r²SCAN+rVV10 run on MgCoSb6 [P-3m1, no. 164] finished: density = 6.70 g/cm³, energy above competing phases = 224 meV/atom, cohesive energy = 2.90 eV/atom, states at Fermi level = 0.27 per eV per atom